Computed values

Calculations on C26H10F2N4S2 in P-1 with rVV10 yield an effective mass of electrons of 1.30 m0.
Calculations on C7H5Cl2NO2 in P-1 (on the lattice of C7H5Br2NO2) with rVV10 yield a computed VBM–CBM gap of 2.64 eV.
With HSE06, we obtain for CsY2TlS4 in P-6m2 a density ρ of 4.849 g cm⁻³, an average distance from each atom to its closest neighbor of 2.910 Å, a lattice parameter a of 4.048 Å, a lattice constant c of 15.53 Å and a S-site bond length averaged over the 3 nearest neighbours of 2.760 Å.
With PBEsol, we obtain for Na2SiSe3 in Cmc21 a direction-averaged hole mass m_h (harmonic mean) of 0.984 m0.
Calculations on HgMg7S6Se2 in P3m1 with r2SCAN yield a computed direct band gap of 1.787 eV.
Calculations on La3NbO7 in Cmcm (+2.4% uniaxial deformation along [010]) with DD-PBE0 yield a computed VBM–CBM gap of 4.79 eV. Experiment gives unstrained La3NbO7 (phase not stated) a band gap of 3.9 eV (powder).
With PBEsol, we obtain for Ti4Mo3 in Cm (biaxially strained by -1% in the (010) plane) a N(E) within ~0.2 eV of E_F of 1.171 states/eV per atom, an E_strained − E_unstrained of 2.755 meV/atom and an average in-plane normal stress (+ tensile, − compressive) of -2.905 GPa.
With EAM (force field), we obtain for TaCo2 in Fd-3m (biaxially strained by +1.5% in the (001) plane) an E_strained − E_unstrained of 4.258 meV/atom and an average in-plane normal stress (+ tensile, − compressive) of 3.416 GPa.